sapphire (Al2O3), Ge–Zn defect pair (GeAl–ZnAl), defect charge +1, electron spin 1/2, point symmetry ~C1 / HSE06 / total aluminum spin population: -0.01 electrons / total germanium spin population: 0.00 electrons / total oxygen spin population: 0.88 electrons / total zinc spin population: 0.13 electrons